DFT results

Q: What does RPBE//r²SCAN+rVV10 give for the reaction C5H7N2* + H2 → IMe + H* at a full inhibitor layer of 1,3-dimethylimidazol-2-ylidene (bound by IMe → C5H7N2* + ½ H2; 2.6 per nm²) on clean molybdenum (110) surface (cell footprint 1.54 nm²) (remark: r2SCAN+rVV10 missed its lab check on layers' densities and losses; a lower path may exist; the saddle may be that of another motion)?
A: The activation barrier from the adsorbed state is 0.99 eV, the transition-state energy relative to the separated reactants is 1.02 eV and the largest E<sub>a</sub> from a path minimum is 1.36 eV.

Task: estimate the HSE06-D3(BJ)//r²SCAN+rVV10 with a ωB97M-V cluster correction result for the reaction C-H* + MoO2Cl2 → C-MoO2Cl* + HCl (ligand exchange on a hydrogen-ended surface) on diamond(111), with one H on each top C atom (0.88 nm² cell) (remark: not checked against measurements; its electronic state is in doubt).
Answer: activation energy from the adsorbed state 3.84 eV and effective energy barrier including the desorption step (largest climb from any state to any later state) 3.84 eV

Task: estimate the rev-vdW-DF2//r²SCAN+rVV10 result for the reaction WCl5 → WCl5* (in which the surface's Si-N bond parts) on amorphous Si<sub>3</sub>N<sub>4</sub> surface with 4.3 NH<sub>2</sub> nm⁻² and 4.3 NH nm⁻² (cell footprint 1.16 nm²) (remark: r2SCAN+rVV10 missed its lab check on barriers; includes a surface proton's move; its edge-sharing tetrahedra may be unusually reactive; one patch of a glass that a learned potential made; the slab has a lower form).
Answer: activation barrier from the adsorbed state 1.12 eV

Task: estimate the rev-vdW-DF2 on r²SCAN+rVV10 geometries result for the reaction Si-C + NH3 → Si-NH2 + H-C of one molecule with one Si-C bond in SiOCN (amorphous, 11 at% H, model formula Si<sub>40</sub>O<sub>40</sub>N<sub>18</sub>C<sub>10</sub>H<sub>14</sub>) (at one 1.98 Å bond picked for a low transition state and for a low product, with the attacked Si bonded to 2 O, 1 N and 1 C, and the leaving C to 2 H and 2 Si at angles of 97°, 109° and 140° to the bond) (remark: barely checked against measurements; the glass is a bond-switching model; other bonds change too; probably about 0.2 eV too low, to judge by coupled cluster on molecules; includes the molecule's move from another atom, where it may react more easily).
Answer: activation energy E<sub>a</sub> from the lowest-energy pre-reaction state at the bond 0.78 eV

Q: What does HSE06-D3(BJ)//r²SCAN+rVV10 give for the reaction Mo(CO)6 → Mo(CO)5* + CO on amorphous WO3 with 4.1 OH per nm² (a model of tungsten's native oxide) (1.46 nm² cell) (remark: r2SCAN+rVV10 missed its lab check on barriers; an approximate top, which may be no true saddle; one patch of a glass that a learned potential made)?
A: The activation barrier from the adsorbed state is 1.46 eV and the transition-state energy relative to the separated reactants is 0.67 eV.

Task: estimate the ωB97M-V//r²SCAN+rVV10 result for the etch step (*Si)SiF3 + HF(g) → *SiH + SiF4(g) (HF breaking the last Si-Si back bond; once the site has reacted with 2 HF) on Si(100)-(2×1) surface with every surface dimer terminated by one H per atom (simulation cell with a 1.18 nm² cross-section parallel to the surface) (remark: r2SCAN+rVV10 missed its lab check on barriers).
Answer: activation energy from the adsorbed state 1.70 eV, transition-state energy relative to the separated reactants 1.43 eV, E<sub>a</sub>,rev (from the adsorbed products) 3.19 eV and overall activation barrier including product desorption (maximum energy increase from any state to a subsequent one) 1.70 eV

Q: What does rev-vdW-DF2//r²SCAN+rVV10 give for the reaction C4H9S* + NH3 → BuSH + NH2* at a full inhibitor layer of butanethiol (bound by BuSH → C4H9S* + ½ H2; 5.7 per nm²) on bare Ru(0001) (1.57 nm² cell) (remark: r2SCAN+rVV10 missed its lab check on layers' densities and losses; a higher saddle may lie on the way; includes a rearrangement of the surface)?
A: The activation barrier from the adsorbed state is 1.31 eV.

Task: estimate the rev-vdW-DF2//r²SCAN+rVV10 result for the etch step NF3(g) → F (on 1 Si) + NF2 (on 1 Si) (NF3 breaking its N-F bond) on clean Pnma-NiSi(010) (shortest cell edge along b) (simulation cell with a 1.13 nm² cross-section parallel to the surface) (remark: not checked against measurements; the surface is metastable, as it has a lower form).
Answer: activation energy from the adsorbed state 0.00 eV, transition-state energy relative to the separated reactants -0.26 eV, reverse barrier 3.99 eV and largest cumulative energy rise between any state and a later one on the reaction pathway 0.00 eV

Q: What does HSE06-D3(BJ)//r²SCAN+rVV10 give for the reaction BuSH → SBu* + H* (by S-H scission, opening one of the surface's Si-Ge bonds; BuSH = butanethiol) on Si0.5Ge0.5(100)-(2×1), with one H on each dimer atom (1.22 nm² cell) (remark: r2SCAN+rVV10 missed its lab check on barriers; a higher saddle may lie on the way; one random arrangement of the alloy; the saddle covers only part of the step)?
A: The activation barrier from the adsorbed state is 1.15 eV and the transition-state energy relative to the separated reactants is 0.66 eV.

Task: estimate the r²SCAN+rVV10 result for the reaction MoCl4* + H2 → MoHCl3* + HCl on amorphous HfO<sub>2</sub> surface with 6.7 OH groups per nm² following the reaction MoCl<sub>5</sub> → MoCl<sub>4</sub>* + Cl* (cell footprint 1.19 nm²) (remark: not checked against measurements; one patch of a glass that a learned potential made).
Answer: activation barrier from the adsorbed state 1.12 eV, transition-state energy relative to the separated reactants 1.06 eV, ΔE, separated reactants → adsorbed products 0.91 eV, E(separated products) − E(separated reactants) 1.40 eV, annealed-surface reaction energy, separated reactants to separated products 1.19 eV and energy required to desorb the gaseous product 0.49 eV

Q: What does HSE06-D3(BJ)//r²SCAN+rVV10 give for the reaction O-H* + SiMe(NMe2)3 → O-SiMe(NMe2)2* + HNMe2 (SiMe(NMe2)3 = tris(dimethylamino)(methyl)silane) on SiOCH, modeled as methylated amorphous SiO<sub>2</sub> with 2.8 Si-CH<sub>3</sub> and 1.4 OH per nm² (cell footprint 1.45 nm²) (remark: r2SCAN+rVV10 missed its lab check on barriers; one patch of a glass that a learned potential made; the slab may have a lower form)?
A: The activation barrier from the adsorbed state is 0.65 eV and the transition-state energy relative to the separated reactants is -0.30 eV.

Task: estimate the r²SCAN+rVV10 result for the etch step *MgF + HF(g) → *MgF-F + H (on 1 O) (HF splitting its H-F bond; once the site has reacted with 1 HF) on unpassivated MgO(100) surface (computational cell spanning 1.41 nm² in the surface plane) (remark: not checked against measurements; a lower path may exist; the saddle may be that of another motion).
Answer: activation energy from the adsorbed state 0.53 eV and transition-state energy relative to the separated reactants -0.70 eV